* dissociation of CrOF into CrF and O in the gas phase: r2SCAN-D4//ωB97X-D3(BJ) (remark: not checked against measurements) bond dissociation energy (BDE) at 0 K 5.38 eV
* monoclinic (P21/c) Hf$_{0.5}$Zr$_{0.5}$O$_{2}$ with Gd on 6.25% and Ti on 3.12% of cation sites and compensating vacancies on 1.56% of O sites, zero pressure, one Zr$_{15}$Hf$_{14}$Gd$_{2}$TiO$_{63}$ SQS: r2SCAN+rVV10 mean Gd charge state from Bader partitioning, positive for electron loss 2.20 e, mean Hf charge state from Bader partitioning, positive for electron loss 2.72 e, mean Zr charge state from Bader partitioning, positive for electron loss 2.68 e, mean Ti charge state from Bader partitioning, positive for electron loss 2.31 e, mean O charge state from Bader partitioning, positive for electron loss -1.35 e
* SiGe:Sb (F-43m, N_Sb = 7.3×10²⁰ cm⁻³, 3.12% of Ge sites), ordered alloy supercell, periodic charge-neutral doping, pristine r2SCAN lattice constants, SOC not included: r2SCAN (remark: not checked against measurements) free electrons per dopant 1
* gaseous IrI3⁻, doublet, anion of: iridium triiodide: B2GP-PLYP-D3(BJ)//ωB97X-D3(BJ) (remark: a ground state's spin is unsure) ΔE$_{elec}$ (quartet − doublet) 0.20 eV
* c-elemental silicon, Mn on a lattice site (Mn$_{Si}$), global-minimum configuration found for each charge state: HSE06 E(0/−1) - E$_{VBM}$ 0.63 eV, pressure coefficient of ε(0/-1) − E$_{V}$ 2 meV/GPa, ∂(E$_{CBM}$ − ε(0/-1))/∂P -20 meV/GPa; vs experiment: Si (Fd-3m): defect level below the conduction band 0.43 eV (for Mn, acceptor, 0/-, substitutional)
* Zr adatom on CrB-structured ZrAl(001) with mixed Al–Zr termination, unreconstructed surface: RPBE (remark: not checked against measurements; its lowest form is Zr on Al's site plus Al adatom; uses lower magnetic states in which it wasn't relaxed; this ideal face wouldn't be stable in equilibrium) effective formation energy for the stoichiometric composition of the bulk at 300 °C, relative to that bulk -0.06 eV
* gas-phase dissociative ionization e⁻ + GeMeI2 → GeMeI⁺ + I + 2 e⁻: CCSD(T)//ωB97X-D3(BJ) (remark: not checked against measurements) thermochemical threshold at 0 K 9.87 eV
* amorphous In-Ga-Zn oxide (In:Ga:Zn = 3:2:1), O atom (bonded to 3 In and 1 Ga; 2.72 Å from the defect) at an O vacancy (charge 0; the missing O was bonded to 2 In and 2 Ga; nearest metals In at 1.9 Å, Ga at 2.2 Å, In at 2.3 Å, Ga at 2.4 Å and In at 2.9 Å): LAK on r2SCAN geometries (remark: such values missed their lab check; a learned potential made the glass) nuclear quadrupole coupling constant C_Q of ¹⁷O 1.57 MHz
* clean (111) surface of iridium, S atom (in OS; bonded to O, and to 2 Ir of the surface) of reacted SOCl2 (split into OS (on Ir) and 2 × Cl (on Ir)), at a coverage of 0.98/nm²: r2SCAN ΔSCF on r2SCAN+rVV10 geometries (remark: other products may be lower) E$_{B}$(S 2p3/2) (E$_{F}$ = 0, calibrated to one experimental line) 163.36 eV
* RhH(CO) adsorbate on Rh(111): optB88-vdW//rev-vdW-DF2 (remark: the same calculation in rev-vdW-DF2 missed its lab check) formation energy referenced to solid Rh and gas-phase CH$_{4}$, H$_{2}$O and H$_{2}$ 1.48 eV
* aqueous-phase reaction [Cu(H$_{2}$O)$_{6}$]²⁺ + C$_{4}$H$_{13}$N$_{3}$ → [Cu(C$_{4}$H$_{13}$N$_{3}$)(H$_{2}$O)$_{2}$]²⁺ + 4 H$_{2}$O, ligand, in any protonation state: diethylenetriamine: PBE0-D3(BJ)/SMD//B3LYP-D4 with 12 explicit outer waters (remark: the same calculation in ωB97M-V/SMD missed its lab check; the method's mean absolute error on like measurements is 2.2 log units) log stability constant (log₁₀ K) at 25 °C 24.6
* hydroxylated α-cristobalite SiO$_{2}$(101) (single silanols, 4.9 OH/nm²), band of the bend of CH bonded to two C (the 4th highest in wavenumber of 7 such; 2 modes per cell) at the reacting site after the step O-H* + SiPh(OMe)3 → O-SiPh(OMe)2* + MeOH, 1.6 nm² per periodic cell: PBEsol (remark: not checked against measurements; the product may have lower forms) out-of-plane IR intensity per cell 0.1 km/mol
* formation of rearranged O$_{2}$CH⁺ from Ir(O$_{2}$CH) by electron impact in the gas phase (other products: Ir + 2e⁻): B2GP-PLYP-D3(BJ)//ωB97X-D3(BJ) (remark: not checked against measurements; a ground state's spin is unsure) thermochemical threshold at 0 K 10.62 eV
* surface reaction Al(C$_{2}$H$_{5}$)$_{3}$Br(a) → Al(C$_{2}$H$_{5}$)$_{2}$Br(a) + C$_{2}$H$_{5}$(a) over Al-terminated TiAl(110) (γ phase): harmonic transition-state theory on RPBE//rev-vdW-DF2 (remark: only an estimate, as no saddle converged; further bonds break past the saddle) base-10 logarithm of the forward reaction rate constant in s⁻¹ at 200 °C 8.2, base-10 logarithm of the forward reaction rate constant in s⁻¹ at 300 °C 9.0, base-10 logarithm of the forward reaction rate constant in s⁻¹ at 400 °C 9.6, log10 of the reverse reaction rate per site in s⁻¹ at unit coverages and 300 °C 6.7
* amorphous indium gallium zinc oxide with an atomic ratio of In:Ga:Zn = 5:1:3, Ga atom (bonded to 4 O at 1.81 to 1.92 Å), quenched structure 3, no defects: r2SCAN (remark: such values missed their lab check; a learned potential made the glass) nuclear quadrupole coupling constant C_Q of ⁷¹Ga 17.3 MHz, asymmetry η$_{Q}$ of the quadrupole coupling tensor 0.40
* gaseous TiMeCl3, name: trichloro(methyl)titanium: r2SCAN-D4//ωB97X-D3(BJ) (remark: not checked against measurements) vertical ionisation energy (VIE) 10.49 eV, adiabatic ionization potential 9.64 eV, electron affinity at the fixed neutral geometry 1.39 eV, adiabatic electron affinity 1.91 eV, E(neutral) − E(anion) at the anion's equilibrium geometry 2.27 eV